{"compound": "ZrTaNbN", "space_group": "P4/nmm", "method": "PET-OMat-S (machine-learned potential)", "energy of mixing from ZrNb2N and ZrTa2N in the P4/nmm structure [meV/atom]": -4.924}